According to optB88-vdW//rev-vdW-DF2, MoO2Br2 adsorbed on Mo(110) with an Si precoverage of 10.7 nm⁻² (slab cell with a surface area of 1.12 nm²) (remark: the same calculation in rev-vdW-DF2 missed its lab check on clean surfaces; an adsorbed state may be short-lived; it may split as it lands) has a change in adsorption energy from the clean surface (positive if weaker) of 3.06 eV.
At the RPBE//rev-vdW-DF2 level, NH3 adsorbed on the (0001) face of ruthenium with an existing adlayer of 1.3 EtCp/nm² (slab cell with a surface area of 1.59 nm²) (remark: the same calculation in rev-vdW-DF2 missed its lab check on clean surfaces; the clean surface's cell may differ in width) shows a change in adsorption energy from the clean surface (positive if weaker) of 0.19 eV.
According to r2SCAN+rVV10//rev-vdW-DF2, adsorbed NH2 on Rh(111) (cyclopentadienyl precoverage 1.3 nm⁻²) (slab cell with a surface area of 1.57 nm²) (remark: the same calculation in rev-vdW-DF2 missed its lab check on clean surfaces; the slab's lower magnetic state isn't used; the clean surface's cell may differ in width) has a change in adsorption energy from the clean surface (positive if weaker) of 0.09 eV.
According to r2SCAN+rVV10//rev-vdW-DF2, OH adsorbed on the (111) face of iridium with an existing adlayer of 1.9 EtCp/nm² (slab cell with a surface area of 1.61 nm²) (remark: the same calculation in rev-vdW-DF2 missed its lab check on clean surfaces; the clean surface's cell may differ in width) has a change in adsorption energy from the clean surface (positive if weaker) of -0.04 eV.
According to RPBE//rev-vdW-DF2, AlI3 adsorbed on Al-terminated θ-CuAl2(001) precovered with 3.8 (Cp) per nm² (slab cell with a surface area of 1.83 nm²) (remark: the same calculation in rev-vdW-DF2 missed its lab check on clean surfaces; the surface itself rearranges; an adsorbed state may be short-lived; the search may have missed a lower arrangement of the layer; the clean surface's cell may differ in width; it binds differently on the clean surface) has a change in adsorption energy from the clean surface (positive if weaker) of 1.09 eV.